| Formula | Space group | Case | Theory | Remark | Electron affinity [eV] |
|---|---|---|---|---|---|
| TlHF2 | - | (100) film, about 9 Å thick (on the ordered crystal's own axes), with Cl for the outermost F | sX-LDA | - | 4.69 |
| ZnGeO3 (100) surface | Pnma | thickness t = 10.1 Å | MS-B86bl | - | 4.57 |
| MoWS3Te | Cm | 2D form, 2 ML | DFT (r2SCAN) | doubtful | 5.53 |
| Ge2SeTe | P21/m | sheet, 2 layers | optPBE-vdW | - | 3.98 |
| Sc2Sr2BaO6 (101) surface | I4/mmm | thickness t = 12.0 Å | hybrid DFT (HSE06) | - | 1.23 |
| ordered GeS0.25Se0.75 | - | substitutional gallium impurity at the germanium site (Ga_Ge) (site 3 of 4) in a sheet, sublattice concentration 1/16 | HISS | - | 4.09 |
| AgAsO3 (110) surface | C2/m | thickness t = 4.1 Å | DFT (LDA) | - | 5.09 |
| Zn4CdSe4Te (100) surface | I-4m2 | thickness t = 6.2 Å | DFT (r2SCAN) | - | 3.71 |
| Ga3In2P2Sb3 (010) surface | Cm | thickness t = 6.4 Å | PBEsol+D3(BJ) | - | 4.56 |
| Bi2SSe2 | Pnma | (001) surface, 17.3 Å film | hybrid DFT (HSE06) | - | 4.11 |
| CrSnO4 | I-4m2 | (100) surface, 3.8 Å film | DFT (r2SCAN) | - | 6.03 |
| ZnBeSe2 (010) surface | Pmn21 | thickness t = 7.6 Å | HSEsol | - | 2.75 |
| LaCoC2 | Cc | (010) surface, 13.5 Å film | DFT (r2SCAN) | - | 2.78 |
| SnPbSTe (010) surface | Cm | thickness t = 6.4 Å | DFT (LDA) | - | 4.10 |
| GaNa3I4 (100) surface | I4/mmm | thickness t = 12.8 Å | DFT (r2SCAN) | - | 2.22 |
| TaZrAlO6 (100) surface | P42nm | thickness t = 7.0 Å | DFT (LDA) | - | 4.80 |
| Al2GaPSb2 (100) surface | Imm2 | thickness t = 10.5 Å | N12-SX | - | 3.99 |
| CoCr2B2 (101) surface | P4/mbm | thickness t = 7.8 Å | HISS | doubtful | 3.66 |
| ordered Mg0.5Cd0.5S (100) surface | P-4m2 | thickness t = 14.2 Å | r²SCAN+D4 | - | 3.74 |
| InGa2AlO6 | R-3 | (11-20) surface, 5.2 Å film | DFT (r2SCAN) | - | 4.74 |
| Ti2HfSiO8 (100) surface | Imm2 | thickness t = 9.6 Å | DFT-PBEsol | - | 6.10 |
| CdVI4 | - | 2D form | hybrid DFT (HSE06) | - | 3.87 |
| Zn3SSeTe (100) surface | Imm2 | thickness t = 4.0 Å | r²SCAN+D3(BJ) | - | 3.07 |
| Li2PdI6 | - | K substituting for Li in a sheet, 1 in 8 | HISS | - | 5.37 |
| CaSrNI (11-20) surface | R-3m | thickness t = 3.9 Å | hybrid DFT (HSE06) | - | 1.68 |
| GaTaOCl4 | C2 | 2D form, 3 ML | TM | - | 5.08 |
| Ba4Bi2O | I4mm | (100) surface, 10.4 Å film | DFT (r2SCAN) | - | 1.80 |
| LaFI2 | - | substitutional bismuth impurity at the lanthanum site (Bi_La) in a sheet, sublattice concentration 1/9 | DFT-PBEsol | - | 3.69 |
| HgCaI2 (11-20) surface | R-3m | thickness t = 15.4 Å | DFT (LDA) | - | 2.89 |
| BeCN2 (100) surface | I-4m2 | thickness t = 5.9 Å | WC | - | 1.94 |
| Si2CGe | C2 | (100) surface, 6.9 Å film | DFT (r2SCAN) | - | 4.53 |
| orthorhombic perovskite InYO3 (001) surface | - | thickness t = 8.2 Å | SG4 | - | 3.74 |